Calculated properties

[RPBE] diffusion of Al atoms along a Σ9 (114)/[1-10] symmetric tilt grain boundary in FCC Al (remark: the same calculation in r2SCAN missed its lab check): migration barrier of the Al vacancy (along [1-10]) = 0.23 eV, migration barrier of the Al vacancy (along [22-1]) = 0.56 eV, migration barrier of the Al self-interstitial (along [1-10]) = 0.00 eV, migration barrier of the Al self-interstitial (along [22-1]) = 1.99 eV